Calculated properties

CpNiNO/O2 thermal ALD process for Ni on a Ni(111) surface, doses: 10 Pa for 2 s then 100 Pa for 10 s, with 5 s purges by a mean-field microkinetic model on rev-vdW-DF2 (worse than guessing on published processes) (remark: this model missed its lab check; the growth of metal is probably false, as such processes give oxides; may miss an oxide, with no Hubbard U; the model has no sink for the precursor's carbon, so any that stays limits growth; saturation is unsure, as dense layers rebuild the surface; self-limited growth) => net Ni growth per cycle (300 °C) 2.7 atoms/nm², net Ni growth per cycle (400 °C) 4.3 atoms/nm²
amorphous InGaZnO4 (cooled at 270 K/ps), Zn atom (neighbours O at 1.93, 1.96, 2.17 and 2.38 Å; H at 1.66 Å; nearest metal In at 2.65 Å; 1.66 Å from the defect) at an O vacancy with one H 3.0 Å away (charge -1; as H on metal; the missing O was bonded to 1 In, 1 Ga and 1 Zn; the metals nearest to the vacant site are Zn at 1.6 Å, In at 2.0 Å, Ga at 2.5 Å, Zn at 3.1 Å and Zn at 3.5 Å) by HSE06 ΔSCF on r²SCAN geometries (remark: not checked against measurements; a learned potential made the glass; it may ionize in a larger cell; metals trap two of the electrons, and in HSE06 such forms are almost never as stable as charge +1; includes a lasting rearrangement of the glass; without the cell's charged background, about 0.2 eV higher per unit of positive charge) => core-level Zn 2p binding-energy shift (relative to its element's mean in the defect-free film) 0.20 eV
uncovered monoclinic ZrO2 (-111), ligand transfer O* + SiF4 → O-SiF3* + F*, which hands F to a top Zr atom (originally bonded to 6 O), 1.33 nm² surface cell by transition-state theory on HSE06-D3(BJ)//r²SCAN+rVV10 (remark: not checked against measurements; a higher saddle may lie on the way; the saddle covers only a later part of the step) => log10 of the rate constant of crossing the barrier in s⁻¹ (from the adsorbed state, 150 °C) 11.9
GaAlAs2 (P-4m2) with a substitutional Be concentration of 6.8×10²⁰/cm³ (6.25% of Al lattice sites), ordered alloy, neutral dopants in a periodic supercell, undoped r2SCAN lattice parameters, -42m site symmetry by r²SCAN (remark: not checked against measurements) => mean nearest-neighbor distance of Be 2.301 Å, displacement of Be from the lattice site 0.00 Å, mean nearest-neighbor distance of the replaced atom in the undoped host 2.454 Å
interstitial H near the interface of pseudomorphic Ge on Si(001), bonded to 2 Ge (charge +1) or 1 Ge (charge -1), 7.3 Å into Ge from interface 1 by HSE (remark: one site in one model; this method missed its lab check; includes rebonding) => mass-weighted displacement ΔQ between the charge states (+1/-1) 9.0 amu^½ Å
argutite (GeO2), Os-on-Ge substitution, charge +2, atom: O with 1 Os at 1.87 Å and 2 Ge at 1.98 Å, 1.9 Å from the defect by r²SCAN ΔSCF (remark: such values missed their lab check) => initial-state part of the O 1s shift (relative to the perfect crystal) 2.05 eV
Si(111) with a full monolayer of H, one bound to each top Si atom, O atom (in C2H2F3O2; bonded to H and C) of reacted CF3COOH (turned into C2H2F3O2 (with H from the slab, on Si)), adsorbed at a surface density of 0.87 × 10¹⁴ per cm² by HSE06 ΔSCF on r²SCAN+rVV10 geometries (remark: not checked against measurements; other products may be lower) => core-level O 1s binding-energy shift (relative to O bonded to H and C in gaseous CF3COOH) -3.15 eV
WC in P-6m2, interstitial Br, another low site, Br takes a site of C and pushes that atom out, Br next to 6 W and 9 C, host C displaced off the lattice sites, 0.07 Å from the nearest ideal C site by RPBE on rescaled r²SCAN geometries (remark: not checked against measurements; the small cell strains the interstitial, raising its energy) => relative energy (above r2SCAN's most stable site, which has Br next to 6 W and 9 C, host C displaced off the lattice sites; without zero-point energy) 0.13 eV